Simulation summary

Task: estimate the DFT (r2SCAN) result for Cu₂GeSeS₂ (Imm2, orthorhombic) (remark: without LO-TO splitting).
Answer: maximum zone-center phonon frequency (no LO-TO splitting) 386 cm-1

Task: estimate the DFT (r2SCAN) result for Sr₂P₂S₆ (P2₁/c, monoclinic) (remark: without LO-TO splitting).
Answer: maximum zone-center phonon frequency (no LO-TO splitting) 612 cm-1